First-principles data

Cd2Sn2As3N in C2 / r²SCAN+rVV10 / shear elastic modulus: 27 GPa / Young's modulus: 73 GPa
SrLa3Pt8 in R3m / DFT-r2SCAN / shear elastic modulus: 59 GPa / Young's modulus: 156 GPa
HfSb in Cmcm / DFT-r2SCAN / shear elastic modulus: 64 GPa / Young's modulus: 159 GPa
CoSbS in P213 / DFT-r2SCAN / shear elastic modulus: 93 GPa / Young's modulus: 221 GPa
LiTaTeO6 in R3 / r²SCAN+rVV10 / shear elastic modulus: 110 GPa / Young's modulus: 256 GPa
KNF5 in P-1 / DFT-r2SCAN / shear elastic modulus: 4 GPa / Young's modulus: 10 GPa
Ac2TeSe in R-3m / r²SCAN+rVV10 / shear elastic modulus: 27 GPa / Young's modulus: 71 GPa
Ag8Hg16In7MoSe32 in P1 / r²SCAN+rVV10 / shear elastic modulus: 11 GPa / Young's modulus: 30 GPa
PdSbO4 in P21/c / DFT-r2SCAN / shear elastic modulus: 60 GPa / Young's modulus: 162 GPa
Ca2Fe7O11 in C2/m / r²SCAN+U+rVV10 / shear elastic modulus: 77 GPa / Young's modulus: 202 GPa
RbTi3NbO9 in Pmn21 / DFT-r2SCAN / shear elastic modulus: 56 GPa / Young's modulus: 149 GPa
Sc5AsTe5 in C2/m / DFT-r2SCAN / shear elastic modulus: 39 GPa / Young's modulus: 95 GPa
Ru3Ir in P63/mmc / DFT-r2SCAN / shear elastic modulus: 199 GPa / Young's modulus: 503 GPa
Ca2(Se2O5)(SeO3) in P-1 / r²SCAN+rVV10 / shear elastic modulus: 25 GPa / Young's modulus: 63 GPa
Mn2RuSi in I-4m2 / DFT-r2SCAN / shear elastic modulus: 79 GPa / Young's modulus: 204 GPa
CdHCl3 in P21/m / r²SCAN+rVV10 / shear elastic modulus: 9 GPa / Young's modulus: 23 GPa
LaNiAg in Pnma / DFT-r2SCAN / shear elastic modulus: 24 GPa / Young's modulus: 64 GPa
La3SbO7 in Cmcm / r²SCAN+rVV10 / shear elastic modulus: 70 GPa / Young's modulus: 178 GPa
Cs2WSe4 in Pnma / r²SCAN+rVV10 / shear elastic modulus: 9 GPa / Young's modulus: 22 GPa
La3Pd2Cu3 in Cmcm / DFT-r2SCAN / shear elastic modulus: 17 GPa / Young's modulus: 47 GPa
LaPd3S4 in Pm-3n / DFT-r2SCAN / shear elastic modulus: 36 GPa / Young's modulus: 97 GPa
LuMoO4 in C2/c / r²SCAN+rVV10 / shear elastic modulus: 79 GPa / Young's modulus: 208 GPa
Sc3SnO in Pm-3m / r²SCAN+rVV10 / shear elastic modulus: 35 GPa / Young's modulus: 95 GPa
ZnCoB4C16N16 in P-3m1 / r²SCAN+rVV10 / shear elastic modulus: 8 GPa / Young's modulus: 23 GPa